First-principles data

[LDA] monoclinic (P21/c) Hf0.5Zr0.5O2 with La on 12.5% of cation sites and F on 6.25% of anion sites, fully relaxed, single Hf14Zr14La4O60F4 SQS (remark: not checked against measurements): ΔE relative to the polar Pca2_1 phase = -16.5 meV per formula unit